Computed values

crystal  symmetry  theory  result
Ti4HgGaN2  P-6m2, hexagonal  DFT (r2SCAN)  unscreened plasma energy of free electrons 2.43 eV; least unscreened plasma energy over polarisations 1.61 eV; lowest plasmon 14.96 eV; plasmonic quality −ε1/ε2 at 633 nm 0.01; sunlight absorbed by an opaque piece 43 %; daylight through a 10 nm film 23 %
SrPdScSe3  Cmcm, orthorhombic  DFT (r2SCAN)  unscreened plasma energy of free electrons 2.03 eV; least unscreened plasma energy over polarisations 0.97 eV; lowest plasmon 1.21 eV; width of clear window above plasmon 0.00 eV; sunlight absorbed by an opaque piece 70 %; daylight through a 10 nm film 47 %
PdAsSe3  P21/m, monoclinic  r2SCAN+rVV10  unscreened plasma energy of free electrons 3.12 eV; least unscreened plasma energy over polarisations 2.57 eV; lowest plasmon 19.37 eV; sunlight absorbed by an opaque piece 45 %; daylight through a 10 nm film 19 %; width of hyperbolic range 0.00 eV
Sc3Pd12Ga  P4/mmm, tetragonal  DFT (r2SCAN)  unscreened plasma energy of free electrons 3.81 eV; least unscreened plasma energy over polarisations 3.15 eV; lowest plasmon 9.16 eV; sunlight absorbed by an opaque piece 43 %; daylight through a 10 nm film 12 %; width of hyperbolic range 0.00 eV